Simulation summary

r2SCAN+rVV10 run on CuNbW2Se6 (P6_3/mcm) finished: shear modulus G = 43 GPa, E-modulus = 110 GPa
r2SCAN+rVV10 run on Mg3ZnO4 (I4/mmm) finished: K0 = 176 GPa
r2SCAN meta-GGA run on LiCuZnSiS4 (P-42_1m) finished: density ρ = 3.26 g cm⁻³, energy relative to the most stable decomposition products = 21 meV/atom, cohesive energy = 3.84 eV per atom
r2SCAN meta-GGA run on La13Ir3O24(0001) surface (R-3) (remark: may be polar) finished: surface energy σ = 1.0 J m-2
PET-MAD, on structures that it relaxed and DFT didn't run on Mn3Rh4PdAgIn3(001) surface (P2_1) (remark: on (001)) finished: H2 dissociation barrier starting from the gas-phase molecule, with energies and relaxed structures from a machine-learned interatomic potential = 0.00 eV
r2SCAN+rVV10 run on Sr6PbZr(BO3)6 (R-3) finished: V/N = 13 Å³/atom
HSE06 hybrid DFT run on Ag2Te2Se (R-3m) finished: calculated band-gap energy = 0.0 eV
HSE06 (on a learned potential's structures, which DFT didn't relax again where its forces were small, with any size correction from that potential's own relaxations, and in HSE06's lattice) run on Al2O3 (Imma), ion: Cu, by: interstitial, directions: 1 finished: HSE06-calculated migration energy Em of Cu_i along the easiest route = 3.68 eV
r2SCAN+rVV10 run on PbMn2O6 (P-31m) finished: density ρ = 7.19 g cm⁻³, energy relative to the most stable decomposition products = -31 meV/atom, cohesive energy = 4.77 eV per atom
r2SCAN+rVV10, against HSE06's band edges run on Mg2Al2Te2SeS2 (P-3m1), Li atom occupying a Mg lattice site (Li_Mg) finished: acceptor ionisation energy (EA − EV) = 0.13 eV, deepest defect energy level (above the VBM or below the CBM, whichever is closer) = 0.13 eV
r2SCAN meta-GGA run on SrTaO3(101) surface (I4/mcm) finished: surface energy σ = 1.3 J m-2
r2SCAN meta-GGA run on RaSmCdPSe2 (Cmcm), elements: metals finished: formation energy E_f of the most favorable swap defect between two different elements = 2.29 eV
r2SCAN+rVV10 run on Cs12Ag6BiTa5Te24 (F222) finished: shear modulus G = 5 GPa, E-modulus = 14 GPa
HSE06 hybrid DFT run on BaWS4 (I41/acd) finished: calculated band-gap energy = 2.8 eV
r2SCAN+rVV10 run on KZnAs (P4/nmm) finished: magnetic moment per atom = 0.0 μ_B/atom
r2SCAN, against HSE06's band edges run on CdBeTe2 (P-4m2), H interstitial (H_i) finished: donor level below the CBM = 1.64 eV, acceptor ionisation energy (EA − EV) = 0.61 eV, deepest defect energy level (above the VBM or below the CBM, whichever is closer) = 0.61 eV, defect formation energy of the +1 hydrogen interstitial at the valence band edge with respect to gaseous H2 = 1.29 eV